Simulation summary

Calculations on bis(ethylcyclopentadienyl)ruthenium adsorbed on a full inhibitor layer of (3-aminopropyl)triethoxysilane (bound by APTES → SiC9H22NO3* + ½ H2; 1.3 per nm²), less one molecule per cell, on clean ruthenium (0001) surface (1.57 nm² cell) with rev-vdW-DF2//r2SCAN+rVV10 (remark: not checked against measurements) yield a non-dissociative adsorption energy (negative if bound) of -1.41 eV.
With RPBE//r2SCAN+rVV10, we obtain for bis(cyclopentadienyl)ruthenium adsorbed on TiC(100) (clean surface) (1.21 nm² cell) (remark: not checked against measurements) a non-dissociative adsorption energy (negative if bound) of 0.28 eV.